formula & system & theory & remark & net Bader charge of the reacting Al at the TS [e] & net Bader charge of the reacting C at the TS [e] & net Bader charge of the reacting O at the TS [e] & net Bader charge of the reacting H at the TS [e] \\
\hline
AlN(0001) surface, elsewhere covered by H & reaction H2O(g) + C2H5* → OH* + C2H6(g) (exchange with a surface group; the molecule's H atom bonds to the surface group's C atom, and the rest of the molecule stays on the surface) at a surface Al atom, H on three top atoms in four, a neighbouring Al bears H, 1.00 nm² cell & r²SCAN+rVV10 & the surface rearranged as it relaxed; charges from the smooth valence density & 2.38 & -0.66 & -1.38 & 0.39 \\